DFT results

Q: What does OFR2 give for Ge3Si3C4 (Imm2) (sheared by +2.25% between the [010] and [100] axes)?
A: The theoretical energy band gap is 0.0 eV.

Q: What does HSE06+D3 give for C16H24Cl2N2O4 (P-1) (under biaxial strain of +1% in the (001) plane)?
A: The theoretical energy band gap is 2.6 eV.